Computed values

HgPb2Sn3Te5Se (space group Cm) | r²SCAN | formation energy: -0.32 eV/atom
WMoSeTe3 (space group P3m1) | rev-vdW-DF2 | formation energy: -0.26 eV/atom
anatase TiO2 (space group I41/amd), applied [001]–[100] shear of +2.25% | HSE | calculated band gap: 3.70 eV [observed: unstrained TiO2 (anatase, I41/amd): band gap = 3.3 eV (approximate value)]
YCr4Cu3O12 (space group Im-3) | GGA-PBEsol | lowest optical phonon at the zone centre (negative if imaginary): 116.0 cm⁻¹
Hg3Zn5S6Se2 (space group P3m1), ε_biax = +0.8% in the (0001) plane | optPBE-vdW | volume: 23.9 Å³/atom
Ni2Fe3Co2 (space group Imm2) | MACE-MPA-0 (machine-learned potential) | shear modulus (Hill average): 68.90 GPa | Young's modulus (Hill average): 181.5 GPa | Poisson's ratio (Hill average): 0.318 | longitudinal speed of sound in a polycrystal: 5.551 km/s | transverse speed of sound in a polycrystal: 2.870 km/s | elastic Debye temperature: 424.8 K
cubic TiS2 (space group Fd-3m), -2.4% uniaxial strain along [001] | GGA-PBEsol | energy relative to the unstrained cell: 2.231 meV/atom | uniaxial stress, positive in tension: -1.376 GPa
Sc5Pt4Sn (space group P4/mmm), ε_[100] = +0.8%, uniaxial | MACE-MPA-0 (machine-learned potential) | energy relative to the unstrained cell: 0.217 meV/atom | uniaxial stress, positive in tension: 0.467 GPa
InSiGe2C3N (space group Pm), on the lattice of GaSiGe2C3N | HSE06+BSE | refractive index at 589 nm with excitons: 2.725
HfO2 (space group Pbca) | DD-r2SCANH | calculated band gap: 6.91 eV [observed: HfO2 (phase not stated): band gap = 5.8 eV (approximate value)]
SrNiCu4 (space group P-6m2) | PET-OMat-S (machine-learned potential) | elastic constant C44: 47.91 GPa | Poisson's ratio (Hill average): 0.304 | longitudinal speed of sound in a polycrystal: 4.485 km/s | transverse speed of sound in a polycrystal: 2.379 km/s | elastic Debye temperature: 316.7 K
Zr4Ti4CdAg3 (space group I4mm), on the lattice of Zr4Ti4CuAg3 | AM05 | density of states within about 0.4 eV of the Fermi level: 0.892 states/eV per atom